Calculated properties

non-crystalline InGaZnO4, nearest metal to an H on metal at an O vacancy holding one H (charge +1) by LAK ΔSCF on r²SCAN geometries (remark: not checked against measurements; a learned potential made the glass; without the cell's charged background, about 0.2 eV higher per unit of positive charge; some sites aren't minima in HSE06; some sites include a lasting rearrangement of the glass) => In 3d ⟨ΔE_b⟩ over 9 In sites (zero at the mean In binding energy of the film without defects) 0.20 eV, minimum In 3d core-level binding-energy shift over 9 In sites (relative to the In mean in the defect-free film) -0.05 eV, XPS binding-energy shift of In 3d from the indium average in the defect-free film (highest value among 9 sites where the probed atom is In) 0.64 eV, relative In 3d binding energy (In mean in the defect-free film set to zero), mean across the 4 sites with 4 O + 1 H coordination 0.35 eV, relative In 3d binding energy (In mean in the defect-free film set to zero), mean across the 4 sites with 5 O + 1 H coordination 0.07 eV, Zn 2p ⟨ΔE_b⟩ over 17 Zn sites (zero at the mean Zn binding energy of the film without defects) 0.34 eV
SiH2N(CH3)2 on the mixed nickel/silicon-terminated NiSi (111) surface by rev-vdW-DF2 => nearest surface Si distance from adsorbate N 1.95 Å, nearest surface Ni distance from adsorbate Si 2.24 Å, minimum Si-Si bond length between adsorbate and surface 2.75 Å, C–N bond distance in the adsorbate 1.49 Å, N–Si bond distance in the adsorbate 1.91 Å, Si–H bond distance in the adsorbate 1.50 Å
OH-terminated amorphous SiO2 (4.1 OH nm⁻²), Cl atom (bonded to In; accepting an H bond from O) of intact adsorbed InCl3, adsorbed at a surface density of 0.69 × 10¹⁴ per cm² by PBEsol ΔSCF on r²SCAN+rVV10 geometries (remark: not checked against measurements; one small patch, and a learned potential made the glass; the surface is metastable, as it has a lower form) => Cl 2p3/2 binding energy shift relative to Cl bonded to In in gas-phase InCl3 -1.00 eV
m-HfO2, interstitial boron (B_i), charge 0, spin 1/2, about C1 symmetry, nucleus: O with 3 Hf at 2.01 to 2.11 Å, 2.63 Å from the atom with the most spin by HSE06 (remark: this charge is never the stable one) => ¹⁷O isotropic hyperfine coupling constant -13.5 MHz, A_dip(¹⁷O) (A∥ = A_iso + 2A_dip) -3.14 MHz, ¹⁷O quadrupolar coupling constant C_Q 0.84 MHz, EFG asymmetry parameter η 0.73, spin density integrated over the atom's Voronoi cell 0.025 electrons, s contribution to the site's PAW-sphere spin magnetisation 0.002 electrons
H-covered Si(001)-2×1 with rebonded SB steps, reaction Si3H8(g) + H* → Si2H5* + SiH4(g) (exchange with a surface group; the molecule's Si atom gives one of its own H atoms to the leaving group, and takes the surface's) at a surface Si atom that is rebonded to a step, in-plane supercell area 4.73 nm² by rev-vdW-DF2//r²SCAN+rVV10 (remark: not checked against measurements) => energy of adsorption before reaction, with negative values for bound states -0.46 eV, energy of reaction between isolated reactants and isolated products -0.43 eV, energy of reaction from isolated reactants to adsorbed products, before any product desorbs -0.68 eV, E_des of the gaseous product 0.25 eV
3C-SiC, carbon-site phosphorus (P_C), defects of charge +1 at 1 × 10²⁰ cm⁻³, no scattering by free electrons or holes by r²SCAN + T-matrix and Boltzmann transport (remark: this method missed its lab check on dopants that give free carriers; the defect's scattering is probably a little low) => average phonon-defect scattering rate at 2 THz 0.057 ns⁻¹, average phonon-defect scattering rate at 3 THz 0.34 ns⁻¹, average phonon-defect scattering rate at 4 THz 1.4 ns⁻¹, average phonon-defect scattering rate at 6 THz 19 ns⁻¹, average phonon-defect scattering rate at 8 THz 140 ns⁻¹, average phonon-defect scattering rate at 12 THz 60 ns⁻¹
cubic Mo (Im-3m), exchange of a solute Re atom with a neighboring Mo vacancy, jump distance 2.73 Å, fractional displacement (0.5, 0.5, 0.5) by r2SCAN (remark: not checked against measurements) => forward hop barrier 1.60 eV
bare Ru(0001) surface, reaction Ru(EtCp)2 → C14H17Ru* + H* (by C-H scission; Ru(EtCp)2 = bis(ethylcyclopentadienyl)ruthenium) at a full inhibitor layer of iodoethane (bound by EtI → C2H4* + I* + ½ H2; 2.5 per nm²), less one molecule per cell,, in-plane cell area 1.57 nm² by r²SCAN+rVV10 (remark: not checked against measurements) => ΔE‡ relative to the separated reactants -1.12 eV, activation barrier relative to the adsorbed state 0.23 eV, change in transition-state energy due to the inhibitor (inhibited − uninhibited, most favorable site on each) 1.18 eV, ΔE, separated reactants → adsorbed products -1.94 eV
F-43m 3C-SiC with 1.56% As occupancy of the C site (7.6×10²⁰ cm⁻³), neutral dopants in a periodic supercell, undoped r2SCAN lattice parameters, without SOC by TASK on r²SCAN geometries (remark: not checked against measurements) => electron–dopant scattering potential (rms matrix element × cell volume) for states 1.44 Å⁻¹ apart and 0.00 eV from the band edge 120 eV Å³
magnesium-doped wurtzite ZnO (50% of cation sites) with dopants only in alternate basal planes, Zn24Mg24O48 supercell, zero stress by HSE06 on r²SCAN+rVV10 geometries (remark: this method missed its lab check) => calculated band-gap energy (counting any defect levels) 3.6 eV